At the HSE06+D3 level, Li2YScI8 [C2/m, #12] shows a mean bond length at the Y site for 6-fold coordination of 3.016 Å and a mean bond length at the Sc site for 6-fold coordination of 2.899 Å. At the DFT (r2SCAN) level, YLuSi2O7 [C2] shows a mean bond length at the Y site for 6-fold coordination of 2.276 Å and a mean bond length at the Lu site for 6-fold coordination of 2.222 Å.